Calculated properties

DFT-PBEsol run on Mn3RuSc2Si4 in C222, #21 (remark: doubtful: it relaxed to a cell whose proportions differ from the given one's by over 8%) finished: density of states N(E) averaged over approximately EF ± 0.4 eV = 0.631 states/eV per atom, spin polarization P close to the Fermi level = -10.40 %, G_Hill = 60.81 GPa, Young's modulus E in the Hill approximation = 161.6 GPa, frequency of the highest optical mode at Γ in the computed cell = 493.0 cm^-1, maximum spin magnetic moment on a single atom = 2.244 Bohr magnetons
HSEsol run on CdLi2Se4Si in I-42m, #121 finished: volume per atom = 23 A^3/atom
DFT-PBEsol run on RhV7 in Im-3m, #229 (remark: without LO-TO splitting) finished: highest Γ-point phonon frequency = 300 cm^-1
LAK run on Ag3Mg4PtSb4 in P-43m, #215 finished: volume per atom = 24 A^3/atom
MACE-MPA-0 (machine-learned potential) run on Al2As2InSb in Cm, #8 finished: enthalpy of formation = -0.3 eV atom⁻¹
DFT-r2SCAN run on CO3Ta4 in Pm-3m, #221 (remark: doubtful: the cell and its end members may not have kept one structure) finished: alloy formation enthalpy from the Fm-3m parent compounds TaC and TaO = -38.16 meV/atom
DFT-PBEsol run on Ge2NbSi2Ta in C2/m, #12 finished: enthalpy of formation = -0.4 eV atom⁻¹
MACE-MPA-0 (machine-learned potential) run on LiAlSe2 (lithium aluminum selenide) in I-42d, #122 finished: volume per atom = 24 A^3/atom
B1WC run on Al5P4Sb in I-4, #82, -4.5% biaxial strain in (001), no Poisson relaxation finished: calculated band gap = 1.8 eV
DFT-HSE06 run on Ag2CdPbS2Se2 in Fmm2, #42, shear strain of +3.6% between the [100] and [010] directions finished: E_strained − E_unstrained = 0.823 meV/atom, shearing stress (τ) = 0.269 GPa
DFT-PBEsol run on BaCa2IrLa in P4/mmm, #123 finished: enthalpy of formation = -0.2 eV atom⁻¹
DFT-PBEsol run on AgSrTe3Y in Cmcm, #63 (remark: without LO-TO splitting) finished: highest Γ-point phonon frequency = 168 cm^-1
Stillinger-Weber (force field) run on Hg5SeTe4 in Imm2, #44 (remark: without LO-TO splitting) finished: highest Γ-point phonon frequency = 202 cm^-1
DFT-r2SCAN run on GeNbTa in Fmmm, #69 finished: volume per atom = 17 A^3/atom
vdW-DF3-opt2 run on BIn3N4 in P-43m, #215, under an applied pressure of 3 GPa finished: calculated band gap = 0.0 eV
MS1 run on Ti2PdSi2 in Immm finished: density of states N(E) averaged over approximately EF ± 0.2 eV = 0.690 states/eV per atom
DFT-r2SCAN run on Cd2MgS3 in P3m1, #156 finished: static dielectric constant κ = 8
DFT-PBEsol run on Cl6Mn2Sr in P-31m, #162 finished: enthalpy of formation = -1.5 eV atom⁻¹
DFT-HSE06 run on AgB2Ir2Sc in Cmmm, #65 finished: lowest optical-branch frequency at the BZ center (negative for an imaginary mode) = -73.52 cm^-1
r²SCAN+rVV10 run on PdTeO3 in P21/m finished: shortest Te–neighbor distance in the first coordination shell = 1.890 Å, maximum distance from Te to its first-shell neighbors = 1.961 Å
DFT-PBEsol run on HfN4Ti3 in Pmmm, #47 finished: volume per atom = 10 A^3/atom
DFT-HSE06 run on AsSbSiZn in Cc, #9 (remark: doubtful) finished: effective mass of electrons = 0.20 mₑ
DFT-HSE06 run on AgAlSc in P-6m2, #187 finished: volume per atom = 19 A^3/atom
DFT-HSE06 run on CrAs2 in P63/mmc finished: lowest optical-branch frequency at the BZ center (negative for an imaginary mode) = 72.46 cm^-1
DFT-PBEsol run on Ag5Cu4 in I4/mmm, #139 finished: enthalpy of formation = 0.1 eV atom⁻¹
DFT-r2SCAN run on ZrSi5C4Ge2 in P3m1 finished: calculated band gap = 0.0 eV
DFT-r2SCAN run on Ba4BrClP2 in P2/m, #10 finished: enthalpy of formation = -1.9 eV atom⁻¹
DFT-r2SCAN run on Nb5Ti in P-6m2, #187 finished: volumetric mass density = 7.821 g/cm3, nearest-neighbor distance averaged over all atoms = 2.675 Å, a-axis length = 4.841 Å, unit-cell parameter c = 5.359 Å, mean bond length at the Ti site for 11-fold coordination = 2.939 Å, mean bond length at the Nb site for 11-fold coordination = 2.974 Å
DFT-PBEsol run on CuGa5Zr3 in P-62m, #189 finished: enthalpy of formation = -0.5 eV atom⁻¹
DFT-r2SCAN run on CGe5 in P3m1, #156 finished: calculated band gap = 0.0 eV
DFT-HSE06 run on Al9SrY2 in R-3m, #166 finished: density of states N(E) averaged over approximately EF ± 0.4 eV = 0.382 states/eV per atom
DFT-r2SCAN run on AgBa2Cd2CuS5 in Cm, #8, +2.25% biaxial strain in (001), no Poisson relaxation finished: lowest optical-branch frequency at the BZ center (negative for an imaginary mode) = 41.54 cm^-1